formula  system  theory  remark  infrared intensity (per cell, summed over both in-plane directions) [km/mol]
amorphous SiO$_{2}$ surface with 4.1 OH groups per nm²  band of the O-C stretch of CH3 bonded to O (mixed with the Si-O stretch of O bonded to Hf and Si; the 3rd highest in wavenumber of 3 such; 2 modes per cell) at the reacting site before the step O-H* + O-Hf(OMe)3* → (O)2Hf(OMe)2* + MeOH (earlier: Hf(OMe)4 monomer binds at O-H and loses OMe as MeOH), 1.5 nm² cell  PBEsol  not checked against measurements; one small patch, and a learned potential made the glass; rough, from few k-points  300